First-principles data

Fm-3m Ag(111) on C2/m AlNbO4(110) / r²SCAN+rVV10 with HSE06 band edges (remark: this method failed a lab check: a barrier's change between two metals on one substrate) / n-type Schottky barrier 1.24 eV / p-type Schottky barrier 3.87 eV
monolayer MoTe2 on Cr(110) / r²SCAN+rVV10 with HSE06 band edges (remark: this method failed a lab check: a barrier's change between two contacts, against spectra) / n-type Schottky barrier 0.718 eV / p-type Schottky barrier 0.658 eV
Ag3Sn(001) contact to niobium dioxide (100) / r²SCAN+rVV10 with HSE06 band edges (remark: this method failed a lab check: a barrier's change between two metals on one substrate) / n-type Schottky barrier 0.45 eV / p-type Schottky barrier 1.07 eV
amorphous B2Hf2O7 on InP / r²SCAN with hybrid band edges (remark: a learned potential made the glass; this method failed its lab check) / barrier height for electrons going from InP to B2Hf2O7 3.438 eV / barrier height for holes going from InP to B2Hf2O7 2.556 eV
PdZn contact on zinc oxide (10-10) / r²SCAN with HSE06 band edges (remark: this method failed its lab check) / n-type Schottky barrier 0.24 eV / p-type Schottky barrier 2.26 eV
interface between iridium(111) and calcium titanate (100) (orthorhombic perovskite structure) / r²SCAN+rVV10 with HSE06 band edges / n-type Schottky barrier 0.57 eV
niobium(100) contact to Ba3GeO(010) / r²SCAN+rVV10 with HSE06 band edges (remark: this method failed a lab check: a barrier's change between two metals on one substrate) / n-type Schottky barrier 0.46 eV / p-type Schottky barrier 0.12 eV
Hf3Rh5 on Ga2AsSb(110) / r²SCAN with HSE06 band edges (remark: this method failed its lab check) / n-type Schottky barrier 0.19 eV / p-type Schottky barrier 0.22 eV
hafnium pentatelluride (021) contact to cadmium telluride (110) / r²SCAN+rVV10 with HSE06 band edges (remark: this method failed a lab check: a barrier's change between two metals on one substrate) / n-type Schottky barrier 0.81 eV / p-type Schottky barrier 0.48 eV
Fm-3m Th(100) on P4/nmm PrOBr(001) / r²SCAN+rVV10 with HSE06 band edges (remark: this method failed a lab check: a barrier's change between two metals on one substrate; 4f levels left out) / n-type Schottky barrier 0.98 eV / p-type Schottky barrier 4.40 eV
ruthenium diboride contact on 4H-SiC(000-1) / r²SCAN with HSE06 band edges (remark: this method failed its lab check) / n-type Schottky barrier 1.15 eV / p-type Schottky barrier 1.98 eV
MgPd on ZnO(000-1) / r²SCAN with HSE06 band edges (remark: this method failed its lab check) / n-type Schottky barrier 0.03 eV / p-type Schottky barrier 2.47 eV
amorphous Y0.8Ti0.2O1.6–4H-SiC interface / r²SCAN with hybrid band edges (remark: a learned potential made the glass; this method failed a lab check: barrier for electrons) / barrier height for electrons going from 4H-SiC to Y0.8Ti0.2O1.6 0.183 eV
titanium disilicide (001) [Cmcm] contact to IGZO(11-20) / r²SCAN+rVV10 with HSE06 band edges (remark: this method failed a lab check: a barrier's change between two metals on one substrate) / n-type Schottky barrier -0.12 eV / p-type Schottky barrier 3.10 eV
monolayer MoS2 on TaSe2 / r²SCAN+rVV10 with HSE06 band edges (remark: this method failed a lab check: a barrier's change between two contacts, against spectra) / n-type Schottky barrier 1.324 eV / p-type Schottky barrier 0.754 eV
amorphous La0.9Ca0.1O1.24N0.14–gallium nitride interface / r²SCAN with hybrid band edges (remark: a learned potential made the glass; this method failed a lab check: barrier for electrons) / barrier height for electrons going from GaN to La0.9Ca0.1O1.24N0.14 0.855 eV
interface between iron(110) and tungsten trioxide (001) (monoclinic tungsten trioxide structure) / r²SCAN+rVV10 with HSE06 band edges / n-type Schottky barrier 0.07 eV
monolayer GeS on Cr(110) / r²SCAN+rVV10 with HSE06 band edges (remark: the sheet didn't stay whole; this method failed a lab check: a barrier's change between two contacts, against spectra) / n-type Schottky barrier 1.571 eV / p-type Schottky barrier 0.828 eV
FeCo(110) contact to nickel oxide (100) / r²SCAN+rVV10 with HSE06 band edges (remark: this method failed a lab check: a barrier's change between two metals on one substrate) / n-type Schottky barrier 2.53 eV / p-type Schottky barrier 2.10 eV
Ta2Se/1L-MoSSe (S side down) contact / r²SCAN+rVV10 with HSE06 band edges (remark: this method failed a lab check: a barrier's change between two contacts, against spectra) / n-type Schottky barrier 0.145 eV / p-type Schottky barrier 1.802 eV
titanium diselenide/1L-WS2 contact / r²SCAN+rVV10 with HSE06 band edges (remark: this method failed a lab check: a barrier's change between two contacts, against spectra) / n-type Schottky barrier 1.587 eV / p-type Schottky barrier 0.479 eV
amorphous La0.5Ta0.5O1.22N0.52 on 4H-SiC / r²SCAN with hybrid band edges (remark: a learned potential made the glass; this method failed a lab check: barrier for electrons) / barrier height for electrons going from 4H-SiC to La0.5Ta0.5O1.22N0.52 0.088 eV
strontium monosilicide contact on N-terminated diamond(001) / r²SCAN with HSE06 band edges (remark: this method failed its lab check) / n-type Schottky barrier 3.38 eV / p-type Schottky barrier 1.92 eV
pentatitanium trisilicide (10-10) contact to c-BN(110) / r²SCAN+rVV10 with HSE06 band edges (remark: this method failed a lab check: a barrier's change between two metals on one substrate) / n-type Schottky barrier 2.73 eV / p-type Schottky barrier 3.07 eV